DFT results

MoCl5 adsorbed on TiN(111) terminated by a complete O layer on the sites of the next N layer (molecular adsorption, coverage 1.08 nm⁻²) was studied in rev-vdW-DF2 (remark: an idealized termination; a bond of the surface opens), where its shortest adsorbate–surface Cl–Ti distance equals 2.37 Å.
SiMe3Cl adsorbed on bare C54-TiSi2(001) (coverage 0.64 per nm², intact) was studied in rev-vdW-DF2 (remark: the thin slab distorts; the surface is metastable, as it has a lower form; at best metastable, as a reacted form is lower in r2SCAN+rVV10), where its shortest adsorbate–surface Cl–Ti distance equals 2.65 Å.